Calculated properties

Crystal  Symmetry  Case  Method  Remark  Result
CF<sub>2</sub>/Pt(111), clean surface  -  undissociated, 0.94 molecules/nm²  r2SCAN+rVV10  -  deformation energy of the surface 0.28 eV; deformation energy of the adsorbate 0.06 eV; interaction energy of the deformed adsorbate and surface -3.38 eV; nonlocal dispersion term of the adsorption energy -0.23 eV; zero-point energy change on adsorption 0.08 eV; highest harmonic wavenumber of the adsorbate 1075 cm-1
HCO(ads) → CO(ads) + H(ads) on Si-terminated tetragonal WSi<sub>2</sub>(112)  -  -  r2SCAN+rVV10//rev-vdW-DF2  the same calculation in rev-vdW-DF2 missed its lab check  activation barrier from the adsorbed reactant 1.29 eV
IGZO  P2/m  F interstitial complexed with a F interstitial (F<sub>i</sub>–F<sub>i</sub>), Ga and Zn ordered in rows, charge -1, spin 1/2, about Cs symmetry, nucleus: F with 1 Ga at 1.89 Å and 1 Zn at 1.99 Å, part of the defect, 2.61 Å from the atom with the most spin, mean of 2 alike  PBEsol on HSE06 geometries  this charge is never the stable one; in a test radical the isotropic part was over 25% off the all-electron value  isotropic ¹⁹F hyperfine coupling a -9.23 MHz; axial ¹⁹F hyperfine coupling b (A∥ = a + 2b) 12.5 MHz
gaseous Zn(OH)(iPr-amd)  -  name: (N,N'-diisopropylacetamidinato)(hydroxo)zinc  PBE0-D3(BJ)//ωB97X-D3(BJ)  not checked against measurements  vertical ionization energy 7.47 eV; adiabatic ionization energy 7.26 eV
M-phase (P21/c) Hf<sub>0.5</sub>Zr<sub>0.5</sub>O<sub>2</sub> (100) film with 6 layers of metal ions and vacuum on both sides  -  alternating Hf/Zr planes, under -3% in-plane biaxial strain, no adsorbates  LDA on r2SCAN+rVV10 geometries  not checked against measurements  surface energy (mean of both faces, relative to the equally strained crystal) 2.03 J/m²; energy relative to the bulk monoclinic (P21/c) phase without strain 581.3 meV per cation; energy of the equally strained crystal that it was cut from relative to the bulk monoclinic (P21/c) phase without strain 36.7 meV per cation; magnitude of the difference between its faces' vacuum levels 0.00 eV
HF-induced Si–N scission of Si(OSiH<sub>3</sub>)(NH<sub>2</sub>)<sub>2</sub>-NHSiH<sub>3</sub> (SiON cluster model) in water  -  3 additional explicit water molecules, 1 M etchant, associative mechanism  ωB97M-V/SMD//B3LYP-D4  this method missed its lab check  Gibbs energy of the fourth transition state relative to the separated reactants (H transfer, 25 °C) -15.8 kJ/mol; Gibbs energy of the fourth intermediate relative to the separated reactants (adduct, 25 °C) -26.0 kJ/mol; Gibbs energy of the fifth transition state relative to the separated reactants (Si-N breaks, 25 °C) -19.7 kJ/mol; Gibbs energy of the product complex relative to the separated reactants (25 °C) -96.5 kJ/mol
bare Ru(0001)  -  reaction HfCp(NMe2)3 → Hf(C5H5)(NMe2)2* + NMe2* (HfCp(NMe2)3 = (cyclopentadienyl)tris(dimethylamido)hafnium) at a full inhibitor layer of butanal (bound by butanal → C4H7O* + ½ H2; 3.8 per nm²), less one molecule per cell,, 1.57 nm² cell  rev-vdW-DF2//r2SCAN+rVV10  not checked against measurements; the inhibitors move aside, over an unknown barrier  reaction energy (from the separated reactants to the adsorbed products) -0.74 eV
substrate-free HfO<sub>2</sub> film with a thickness of 2 cation layers, cut parallel to the (100) plane of the polar Pca21 crystal  -  polar axis along c, 2 H<sub>2</sub>O adsorbed on each surface per 25 Å² cell  r2SCAN+rVV10  not checked against measurements; sensitive to the arrangement of H; the k-mesh can miss a band edge  ionisation energy (mean of both faces) 6.35 eV; electron affinity (mean of both faces) 1.09 eV; calculated band gap (counting any surface states) 5.25 eV
interstitial O near the interface of amorphous HfO2 on amorphous InGaZn4O7  -  2.8 Å into the amorphous InGaZn4O7 from interface 1, bonded to 1 In + 1 O + 1 Zn at charge +1, bonded to 1 Ga + 3 Zn at charge -2, Fermi level at the VBM of amorphous InGaZn4O7, against O2 molecules  DFT-HSE06  one site in one model; its depth differs with its charge; not checked against measurements  formation energy (charge -2) 4.79 eV
rutile TiO2  P42/mnm  interstitial H next to interstitial H, charge 0, spin 1, about C1 symmetry, nucleus: Ti with 6 O at 1.98 to 2.04 Å, with the most spin  PBEsol on HSE06 geometries  hardly checked against measurements for such a metal; the orbital term is left out, and may be large  axial ⁴⁷Ti hyperfine coupling b (A∥ = a + 2b) 3.25 MHz
the 180° domain wall on (010) in polar orthorhombic (Pca21) ZrO2  -  with the tetragonal pattern reversed and the polar layers shifted by half a cell, strained across the polar axis by 0% along a and -3% along b  DFT-PBEsol  not checked against measurements  wall energy 190.4 mJ/m²; barrier for the whole wall to move one step (with oxygen staying in its cation tetrahedron) 466.5 mJ/m²; change in polarization across the wall (with oxygen staying in its cation tetrahedron) 121.6 μC/cm²
Si-O bond breaking by H2O, with assistance from H<sub>3</sub>PO<sub>4</sub>, in the water-solvated Si(OSiH<sub>3</sub>)<sub>2</sub>F-OSiH<sub>3</sub> cluster model of SiO<sub>2</sub>  -  3 additional explicit water molecules, 1 M etchant, associative mechanism  ωB97M-V/C-PCM//B3LYP-D4  this method missed its lab check; in ωB97M-V/SMD it lies below a neighboring minimum, so is no barrier from that side  Gibbs energy of the second transition state relative to the separated reactants (H transfer, 25 °C) 56.8 kJ/mol; Gibbs energy of the third transition state relative to the separated reactants (H transfer, 25 °C) 70.8 kJ/mol; Gibbs energy of the fourth transition state relative to the separated reactants (Si-O breaks, 25 °C) 60.6 kJ/mol